Computed values

In the lab, TaRu (P4/mmm) shows a density of 14.83 g/cm³ (L1_0). r2SCAN predicts that beta′-TaRu has a density of 14.89 g/cm³, an energy above competing phases of 76 meV/atom, a cohesive energy of 7.48 eV/atom and a states at Fermi level of 0.92 per eV per atom.
r2SCAN predicts that trigonal C1 Hg1 Nb1 Zr1 in No. 164 has a density of 9.73 g/cm³, an energy above competing phases of 42 meV/atom, a cohesive energy of 5.60 eV/atom and a states at Fermi level of 0.36 per eV per atom.
Measurements on V2O5 (Pmmn) find a density of 3.357 g/cm³. Measurements on V2O5 (orthorhombic, Pmmn) find a cohesive energy of 3802 kJ/mol (atomization energy at 0 K). r²SCAN+rVV10 predicts that orthorhombic vanadium(V) oxide in No. 62 has a density of 3.49 g/cm³ and a cohesive energy of 5.91 eV/atom.
r²SCAN+rVV10 predicts that monoclinic Bi1 Sb1 Te3 in No. 10 has a density of 6.97 g/cm³, an energy above competing phases of 0 meV/atom and a cohesive energy of 2.77 eV/atom.
Measurements on Cu3AsS4 (I-42m) find a density of 4.4 g/cm³ (luzonite, specific gravity of mineral). r2SCAN predicts that luzonite Cu₃AsS₄ has a density of 4.51 g/cm³, an energy above competing phases of 22 meV/atom, a cohesive energy of 3.57 eV/atom and a states at Fermi level of 0.04 per eV per atom.
r2SCAN gives cubic Mg1 Te4 Zn3 in No. 215 a density of 5.08 g/cm³, an energy above competing phases of 16 meV/atom and a cohesive energy of 2.58 eV/atom.
HSE06 gives tetragonal Nd2 O1 Pb1 in No. 122 a density of 8.01 g/cm³ and an energy above competing phases of 216 meV/atom.
r2SCAN predicts that Zn3MoN4 in Pmn21 has a density of 5.96 g/cm³, an energy above competing phases of -128 meV/atom and a cohesive energy of 3.99 eV/atom.
r2SCAN gives LiLuSe2 in R-3m a density of 6.36 g/cm³, an energy above competing phases of -60 meV/atom and a cohesive energy of 4.65 eV/atom.
r²SCAN+rVV10 gives monoclinic Nb5 O15 Sr4 in No. 12 a density of 5.49 g/cm³, an energy above competing phases of -1 meV/atom, a cohesive energy of 6.69 eV/atom and a states at Fermi level of 0.21 per eV per atom.
LDA gives hexagonal Al3 Ir1 in No. 194 a density of 7.59 g/cm³, an energy above competing phases of 13 meV/atom and a states at Fermi level of 0.25 per eV per atom.
r2SCAN predicts that Bi3Mo2AsO12 in P1 has a density of 7.15 g/cm³, an energy above competing phases of 13 meV/atom and a cohesive energy of 4.76 eV/atom.
r2SCAN gives cubic Al1 O1 Zr3 in No. 221 a density of 6.02 g/cm³, an energy above competing phases of 156 meV/atom, a cohesive energy of 5.97 eV/atom and a states at Fermi level of 1.00 per eV per atom.
r2SCAN predicts that trigonal In2 Mg2 S5 in No. 164 has a density of 3.56 g/cm³, an energy above competing phases of 33 meV/atom and a cohesive energy of 3.70 eV/atom.
r²SCAN+rVV10 predicts that In2C4As2N2H16S7 in C2/c has a density of 2.55 g/cm³, an energy above competing phases of 33 meV/atom and a cohesive energy of 3.67 eV/atom.
r2SCAN gives rhombohedral As2 Fe4 Na1 in No. 166 a density of 5.75 g/cm³, an energy above competing phases of 5 meV/atom, a cohesive energy of 3.86 eV/atom and a states at Fermi level of 0.31 per eV per atom.
r²SCAN+rVV10 gives cubic Cl6 Li1 Rb2 Sc1 in No. 225 a density of 2.88 g/cm³, an energy above competing phases of -18 meV/atom and a cohesive energy of 3.95 eV/atom.
r²SCAN+rVV10 predicts that tetragonal Sb1 Sc5 Te4 in No. 87 has a density of 5.65 g/cm³, an energy above competing phases of 53 meV/atom, a cohesive energy of 4.67 eV/atom and a states at Fermi level of 0.68 per eV per atom.
r2SCAN gives tetragonal Ge1 In1 Na1 Se4 in No. 82 a density of 4.36 g/cm³, an energy above competing phases of 17 meV/atom and a cohesive energy of 3.21 eV/atom.
r²SCAN+rVV10 gives orthorhombic Ba2 Cd1 Se3 in No. 62 a density of 5.56 g/cm³, an energy above competing phases of -30 meV/atom and a cohesive energy of 4.18 eV/atom.
r²SCAN+U predicts that triclinic Mn1 O8 W2 Y1 in No. 2 has a density of 7.29 g/cm³ and an energy above competing phases of 31 meV/atom.
r²SCAN+rVV10 predicts that tetragonal Mg4 Se1 Te3 in No. 115 has a density of 3.70 g/cm³, an energy above competing phases of 19 meV/atom and a cohesive energy of 3.31 eV/atom.
In experiments on SrCrO4 (monoclinic, P21/c), the density is 3.9 g/cm³ (288 K). r2SCAN predicts that scheelite-type strontium chromate has a density of 4.08 g/cm³, an energy above competing phases of 14 meV/atom and a cohesive energy of 5.31 eV/atom.
r2SCAN predicts that hexagonal C1 F1 Mg1 O3 Rb1 in No. 189 has a density of 3.40 g/cm³, an energy above competing phases of -12 meV/atom and a cohesive energy of 5.23 eV/atom.